Computed values

1. ordered Sn0.5Ge0.5Se2 (I-4): r2SCAN+rVV10 magnetization M 0.00 μ_B/atom
2. Fe5B2N2F10 (P2_1): r2SCAN+U ρ 3.86 g cm⁻³, E_hull (compound itself excluded from the hull) 56 meV/atom
3. LiGaAl3P3S2 (Cmc21): r2SCANh magnetization M 0.00 μ_B/atom
4. ZrWRe2N6 (Ama2): r2SCAN formation enthalpy -0.76 eV/atom
5. WTi5O13 (P-1): HSE06 calculated direct gap Eg^dir 3.69 eV, calculated band gap including spin-orbit coupling 3.63 eV, ρ 5.18 g cm⁻³, E_hull (compound itself excluded from the hull) 44 meV/atom
6. Al3Hf4 (P6/mmm): a learned potential, quasi-harmonic to first order, on a structure that the potential relaxed and DFT didn't linear thermal expansion coefficient αc at room temperature calculated with a machine learning interatomic potential 10.2 10⁻⁶/K
7. ZnAl5As6 (P31m): r2SCAN atomic volume 22.8 Å³ per atom
8. Pd3CuO4 (Fmmm): r2SCAN+U magnetization M 0.00 μ_B/atom
9. ZnSiAs2 (P-4m2): r2SCAN+rVV10 ρ 4.76 g cm⁻³, E_hull (compound itself excluded from the hull) 45 meV/atom, E_coh 3.38 eV/atom [expt.: ZnSiAs2 (chalcopyrite, I-42d): density = 4.7 g/cm³]
10. Li3Al2As3O12 (Ia-3d): HSE06 formation enthalpy -2.02 eV/atom
11. PdBa2Cs6 (P-3m1): r2SCAN+rVV10 modulus of rigidity 1 GPa, elastic modulus 3 GPa
12. ordered Cs14Hg0.5Zn3.5P7 (R-3): Slack's formula on r2SCAN's elastic constants lattice thermal conductivity at room temperature from the Slack model 0.1 W/(m K)
13. ordered PtTe0.75Se0.25 (R3m): r2SCAN+D4 modulus of rigidity 28 GPa, elastic modulus 72 GPa
14. WSi2 (P6_222): r2SCAN formation enthalpy -0.27 eV/atom [expt.: WSi2 (I4/mmm): formation enthalpy = -91.8 kJ/mol]
15. ordered InSe0.25S0.75 (R3m): r2SCAN+rVV10 ρ 4.85 g cm⁻³, E_hull (compound itself excluded from the hull) 12 meV/atom, E_coh 3.48 eV/atom
16. CuAlSi2P4 (I-4): r2SCAN formation enthalpy -0.41 eV/atom
17. Sc2Pd4PbGe (P4/mmm), spin-orbit: if heavy: Eliashberg theory (on r2SCAN's linear response, with PBEsol's spin-orbit correction) r2SCAN-based isotropic Migdal–Eliashberg critical temperature corrected for spin-orbit interaction where applicable 3.6 K, anisotropic Eliashberg Tc with the r2SCAN functional (incl. SOC correction, if any) 3.8 K, electron-phonon interaction constant λ 0.87, ω_log 7.1 meV, Sommerfeld constant from r2SCAN with any spin-orbit coupling correction included 15.48 mJ/(mol K²), clean-limit London penetration depth (r2SCAN, with any spin-orbit correction) 67 nm
18. Be7CuLi (I4_1md): r2SCAN bulk modulus B 110 GPa
19. Pd3K4Cs2C6 (P31m): Boltzmann equation in r2SCAN proportion of the phonon thermal conductivity due to interband tunnelling at room temperature in r2SCAN 13 %, lattice thermal conductivity anisotropy ratio κ_max/κ_min at room temperature (BTE, r2SCAN) 9.87, lattice thermal conductivity along the least conductive direction at room temperature (BTE, r2SCAN) 0.70 W/(m K), mean phonon Γ/ω (r2SCAN, 300 K) 6.0 %, average κL at room temperature (BTE, r2SCAN) 2.76 W/(m K)
20. Sr3TeO6 (P-1): HSE06 magnetization M 0.00 μ_B/atom
21. Co4FeTiGe2 (I4_1/amd): r2SCAN formation enthalpy -0.33 eV/atom
22. MgIr2S4 (Fd-3m): r2SCAN bulk modulus B 116 GPa
23. (As2)(S6)2(As4O6)2 (R-3m), (11-26) surface: r2SCAN+rVV10 surface formation energy 0.09 J/m^2
24. ordered NaIn0.5Ga0.5Ge2 (Cc), temperature: 600, bands: hse06, carriers: holes, doping: 19: r2SCAN's bands fitted to HSE06's (with spin-orbit coupling) HSE06+SOC band gap of the bands used 0.75 eV
25. MgKP7 (P3_1): r2SCAN magnetization M 0.00 μ_B/atom
26. Mg4Bi2O9 (P-3c1): G₀W₀@r2SCAN (with r2SCAN's spin-orbit coupling added) calculated Eg^dir (G0W0+SOC) 3.40 eV, lowest direct bandgap relative to the fundamental bandgap (one-shot GW with spin-orbit interaction) 0.04 eV
27. K3C4S (P3m1): r2SCAN+rVV10, for the best-conducting or the mean polarisation lowest plasmon energy (best-conducting or mean polarization) 1.78 eV
28. CdAsP (P4122): r2SCAN atomic volume 23.9 Å³ per atom
29. Al3CuDy (I4mm): r2SCAN atomic volume 17.9 Å³ per atom
30. NbTiB4 (P6/mmm): r2SCAN ρ 5.73 g cm⁻³, E_hull (compound itself excluded from the hull) -6 meV/atom, E_coh 6.91 eV/atom, electronic density of states at the Fermi level N(EF) 0.26 per eV per atom
31. SnGe2N2 (Cmc2_1): HSE06 calculated band-gap energy 1.70 eV
32. GaCo4Mn2Sc (211) (P4/mmm): r2SCAN work function φ 3.69 eV